Computed values

wurtz-stannite Cu$_2$HgSiSe$_4$ (010) surface by r2SCAN meta-GGA → ionization energy 5.1 eV
delafossite CuAlO2 in R-3m, (01-12) surface by r²SCAN+rVV10 → ionization energy 4.8 eV
hafnium titanium oxide Hf$_2$TiO$_6$ in Pbcn, #60, (311)-oriented surface by r2SCAN meta-GGA → ionization energy 7.0 eV
Al2S3 in R-3c, (0001) surface by r2SCAN meta-GGA → ionization energy 7.3 eV
NaGeN (11$\bar{2}$0) surface in P6$_3$mc, #186 by r2SCAN meta-GGA → ionization energy 3.1 eV
lithium cadmium oxide Li$_2$Cd$_2$O$_3$ in C2/m, #12, (201)-oriented surface by r2SCAN meta-GGA → ionization energy 4.2 eV
KHS$_2$O$_7$ (potassium hydrogen disulfate) in P2$_1$/c, #14, (11$\bar{1}$)-oriented surface by r2SCAN meta-GGA → ionization energy 8.1 eV
Tl3ErSe3 in R-3, (0001) surface by r2SCAN meta-GGA (remark: 4f levels left out) → ionization energy 4.2 eV
layered perovskite strontium orthotitanate (010) surface by r2SCAN meta-GGA → ionization energy 4.1 eV
manganese aluminum silicide MnAl$_2$Si in P4$_2$nm, #102, (100)-oriented surface, ISPIN = 1 by r2SCAN meta-GGA → ionization energy 4.2 eV
CaNiSi$_2$O$_6$ clinopyroxene (110) surface by r²SCAN+U → ionization energy 7.2 eV
alpha-tin monoxide (001) surface by r²SCAN+rVV10 → ionization energy 4.4 eV; vs expt.: SnO (P4/nmm): ionisation energy = 4.65 eV (film, p-type, measured in air, photoelectron spectroscopy in air)
Ag2 Hg1 Sn1 Te4(001) surface in I4̄2m, no. 121 by r²SCAN+rVV10 → ionization energy 5.1 eV
forsterite (magnesium orthosilicate), (010)-oriented surface by r2SCAN meta-GGA → ionization energy 5.8 eV
Ni$_2$O$_3$ (nickel(III) oxide) in R$\bar{3}$c, #167, (0001)-oriented surface by r2SCAN meta-GGA → ionization energy 5.4 eV
InSiS3 in P-31m, (0001) surface by r2SCAN meta-GGA → ionization energy 6.6 eV